* a bilayer of MoSiGeN4 (N-Ge-N-Mo-N-Si-N from the bottom) on WSi2N4 with its upper layer shifted 5/6 of the cell's long diagonal from AbBcBbA AbBcBbA stacking, sites lettered from the bottom, anions in capitals, strained to a common lattice, AbBcBbA BcCaCcB is at 1/3: r2SCAN+rVV10 (remark: not checked against measurements) energy vs. the AbBcBbA BcCaCcB stacking 43.35 meV per unit cell, van der Waals gap (distance between facing atomic planes) 3.199 angstrom, potential step ΔV (upper minus lower vacuum) 547.8 mV
* dissociation of adsorbed CH3CH(CH3)OH into adsorbed CH3C(CH3)OH and H on Cl-precovered Ir(111) (7.8 Cl atoms per nm²), surface cell area 1.03 nm²: optB88-vdW//rev-vdW-DF2 (remark: the same calculation in rev-vdW-DF2 missed its lab check on clean surfaces' barriers; the layer rearranges into a higher form than its reference, and a lower one may exist; the barrier may be too high, as the path starts above the reactants' lowest state; the search may have missed a lower arrangement of the layer; the barrier may be too low, as DFT didn't follow the whole path) activation barrier relative to the adsorbed reactant 0.74 eV
* otherwise H-covered AlN(0001), reaction H2O(g) + C2H5* → OH* + C2H6(g) (exchange with a surface group; the molecule's H atom bonds to the surface group's C atom, and the rest of the molecule stays on the surface) at a surface Al atom, H on three top atoms in four, a neighbouring Al bears H, 1.00 nm² cell: transition-state theory on HSE06-D3(BJ)//r2SCAN+rVV10 (remark: not checked against measurements; the surface rearranged as it relaxed) log10(k/s⁻¹) from the adsorbed state at 1100 °C 9.4, log10(k/s⁻¹) from the adsorbed state at 1350 °C 10.0, log10(k/s⁻¹) from the adsorbed state at 1600 °C 10.4
* migration of the H atom deeper into Pt at its (111) surface, θ_H = 10.6 nm⁻² (5 atoms/cell), least-bound adatom, IS: lowest on-surface minimum, FS: lowest subsurface minimum at depth ≤ 2.15 Å, rest of the adlayer still adsorbed: RPBE on rescaled rev-vdW-DF2 geometries (remark: not checked against measurements) overall electronic energy barrier (w/o ZPVE) 0.80 eV